Simulation summary

compound & case & method & remark & result \\
\hline
a-SiO2 with 4.1 OH/nm² & etch step (*O)2SiF2 + HF(g) + HF(g) → (*O)SiF3 + *OH + HF(g) (HF breaking the Si-O back bond, with a second HF as the proton's relay), initial bond lengths at one Si site: Si–F 1.58 and 1.58 Å, Si–O 1.59 and 1.61 Å, cell area 1.45 nm² & r2SCAN+rVV10 & this method missed its lab check on barriers; one patch of a glass that a learned potential made; one site of one small amorphous model; the reference surface relaxed to a lower form; the surface is metastable, as it has a lower form & activation barrier (from the adsorbed state) 0.77 eV; transition-state energy (relative to the separated reactants) -0.36 eV; reverse barrier (from the adsorbed products) 0.70 eV \\
H-passivated Si(100)-2×1 with each dimer atom bonded to one H & reaction BCl3 → BCl2* + Cl*, slab cell with a surface area of 1.18 nm² & optB88-vdW//r2SCAN+rVV10 & r2SCAN+rVV10 missed its lab check on barriers & activation barrier (from the adsorbed state) 1.75 eV; transition-state energy (relative to the separated reactants) 1.39 eV \\